First-principles data

Ba4CuPdO6 (C2/m); DFT (PBEsol); bulk modulus K 95 GPa
orthorhombic RuPtO₄ (Cmmm), biaxially strained by -1.2% in the (001) plane; HISS (remark: doubtful: the run may have ended in a false, metastable or unconverged electronic or spin state); frequency of the lowest Γ-point optical mode (negative values denote imaginary frequencies) -824.2 cm-1
orthorhombic CoBiS (Pmn2₁); DFT (PBEsol); frequency of the lowest Γ-point optical mode (negative values denote imaginary frequencies) 85.31 cm-1
tetragonal SrAuGe₃ (I4mm); rSCAN; computed bandgap 0.00 eV
monoclinic SrSnSb₂O₈ (C2/m); SevenNet-l3i5 (machine-learned potential); volume 16.4 Å^3/atom
VTiWSi6 (P2); HSE06 hybrid DFT; computed bandgap 0.00 eV
KInO2 (P63/mmc); N12; frequency of the lowest Γ-point optical mode (negative values denote imaginary frequencies) 57.69 cm-1; orientationally averaged electronic relative permittivity εr,∞ 3.706; long-wavelength index of refraction (isotropic average) 1.925; Δn (ne − no) -0.175
monoclinic aluminum antimonate (P2₁/c); DFT (PBEsol); heat of formation -2.14 eV atom⁻¹
CuInSSe (I212121); r²SCAN+D4; heat of formation -0.62 eV atom⁻¹
Hf2WIn (P4/mmm); vdW-DF3-opt2 (remark: without LO-TO splitting); highest optical phonon frequency at Γ 170 cm-1
trigonal Sn₄TiS₄Se₆ (P3m1), biaxially strained by +0.75% in the (0001) plane; r²SCAN+D3(BJ); lattice constant a 3.742 Å; unit-cell edge length c 30.21 Å; mass per unit volume 5.099 g/cm3; avg. NN distance rNN 2.618 Å; minimum first-shell distance around Sn 2.596 Å; longest Sn bond length in the first coordination shell 2.689 Å
LiTaN2 (I-42d); PET-MAD-S 1.6 (machine-learned potential); heat of formation -1.20 eV atom⁻¹